DFT results

## surface-fluorinated monoclinic HfO2(-111) (F coverage: 18.3 atoms/nm²), reaction Hf* + F* + Hdmae(g) → Hf(dmae)* + HF(g) (dmae = 2-dimethylaminoethoxide) at a top Hf atom (originally bonded to already come out onto the surface, 6.3 Å from its site, and has 6 F), in a rebuilt form of the surface, 1.31 nm² cell
rev-vdW-DF2//r2SCAN+rVV10 results
remark: not checked against measurements; the surface has many rebuilt forms, and lower ones may exist; the surface is metastable, as it has a lower form
ligand uptake energy (negative = exothermic): -0.48 eV

## cubic RuAl [No. 221], Cr_Al at the (110) APB, with a shift of 1/2[1-11], after sliding sideways from the ideal structure
RPBE on r2SCAN geometries results
remark: not checked against measurements; the guest's magnetic state differs between sites
segregation energy at the site closest to the fault plane (negative = bound): -0.046 eV

## the reaction C2H6* → 2 CH3* on Co/Si-terminated CoSi2(110)
harmonic transition-state theory on r2SCAN+rVV10//rev-vdW-DF2 results
remark: the same calculation in rev-vdW-DF2 missed its lab check on barriers
200 °C forward rate constant, log10(k/s⁻¹): -14.7
300 °C forward rate constant, log10(k/s⁻¹): -10.2
400 °C forward rate constant, log10(k/s⁻¹): -7.0
log10 of the reverse rate constant in s⁻¹ at 300 °C, per site at unit coverages: -11.5
log10 of the reactive sticking coefficient at 300 °C: -21.8

## AlN(10-10) + 6.5 F/nm² (adsorbed on the bare surface), reaction F(g) → F(surface), 0.93 nm² cell
RPBE//r2SCAN+rVV10 results
remark: not checked against measurements; a rebuilt layer, which a real surface needn't reach
mean ΔE_rxn from zero up to this coverage: -4.98 eV

## BH(SiH3)⁺ formation from gas-phase BH2(SiH3) (e⁻ + BH2(SiH3) → BH(SiH3)⁺ + H + 2e⁻)
r2SCAN-D4//ωB97X-D3(BJ) results
remark: not checked against measurements
thermodynamic threshold (T = 0 K): 11.88 eV

## substrate-free film of 5 cation layers cut parallel to (110) from crystalline GeO2 of the α-PbO2 structure type (Pbcn), indexed on a 4.3 × 5.3 × 4.8 Å cell, bare
r2SCAN+rVV10 results
remark: not checked against measurements
distance between cation planes 1 and 2, counting inward from the surface (average of top and bottom faces): 3.325 Å
distance between cation planes 2 and 3, counting inward from the surface (average of top and bottom faces): 3.337 Å

## dissociation of gaseous Hf(NH2)2 into Hf(NH2) and NH2
CCSD(T)//ωB97X-D3(BJ) results
remark: not checked against measurements; the spin-orbit correction may lower a closed shell slightly too much
0 K bond dissociation energy: 4.47 eV

## Si, Zn–In complex (Zn_{Si}–In_{Si}), charge 0, spin 1/2, about Cs symmetry
HSE06 hybrid DFT results
remark: the cell is far too small for this state
net unpaired spin on all indium atoms combined: 0.02 electrons
net unpaired spin on all silicon atoms combined: 0.91 electrons
net unpaired spin on all zinc atoms combined: 0.08 electrons

## periodic bulk crystal of ZrF4 [C2/c], etch reaction ZrF4(s) + H(Me2amd)(g) → ZrF3(Me2amd)(g) + HF(g) (Me2amd = N,N'-dimethylacetamidinate)
ωB97M-V//r2SCAN+rVV10 results
remark: only r2SCAN+rVV10 has a lab check's verdict
energy of the overall reaction per atom removed: 2.89 eV

## reaction TiH(N(CH3)2)2Cl* → Ti(N(CH3)2)2Cl* + H* on Al-terminated Al3Ti(110)
optB88-vdW//rev-vdW-DF2 results
remark: the same calculation in rev-vdW-DF2 missed its lab check
ETS − EIS, with the adsorbed reactant as initial state: 0.81 eV

## a single Ru adatom on Cu(111) with Ir in a quarter of its top layer
RPBE results
remark: not checked against measurements; the added element's arrangement is assumed
Ea for hopping along the fast-diffusion direction: 0.624 eV
Ea for exchange with a surface atom: 0.869 eV

## hydroxylated (111) surface of MgO bearing 13.1 bridging OH groups per nm², following replacement of 13.1 of these groups per nm² with chlorine, 0.92 nm² cell
r2SCAN+rVV10 results
remark: a rebuilt layer, which a real surface needn't reach
back bonds broken per computational cell: 7

## Ni(Me-amd)2 adsorbed on Ni/Si-terminated NiSi(111), Me-amd: N,N'-dimethylacetamidinate
rev-vdW-DF2 results
ZPE change on adsorption: 0.12 eV
q_Bader(ads): -1.37 e
adsorption-induced work function shift Δφ for a surface area of 1.54 nm² per adsorbate: -1.45 eV
highest harmonic wavenumber of the adsorbate: 3074 1/cm

## (0001) surface of cobalt with one adatom, reaction Co(tfac)2* → Co(tfac)2(g) (tfac = trifluoroacetylacetonate) at the added Co atom (originally bonded to 3 Co), 1.31 nm² cell
r2SCAN+rVV10 results
remark: not checked against measurements; another spin state is close in energy; crowded by its periodic images
energy cost of releasing the etch product from the surface into the gas phase: 3.80 eV

## PH3⁺ + Co(CO)(NO) + 2e⁻ fragmentation channel of gas-phase Co(CO)(NO)(PH3) under electron impact
r2SCAN-D4//ωB97X-D3(BJ) results
remark: not checked against measurements
thermodynamic threshold (T = 0 K): 11.11 eV

## amorphous 3:1:2 indium-gallium-zinc oxide, Zn atom (bonded to 5 O at 2.01 to 2.31 Å), defect-free, quenched sample 2
r2SCAN with semicore states results
remark: such values missed their lab check; a learned potential made the glass
⁶⁷Zn quadrupolar coupling constant C_Q: 22.8 MHz